Within r²SCAN, a silicon substitutional on boron (Si(B)) in c-BN (net charge +1 e) is found to have a nearest-neighbor Si–N distance (4 N atoms) of 1.68 Å and a Si–N stretching force constant for the 4 nearest N neighbors of 24.2 eV/Å².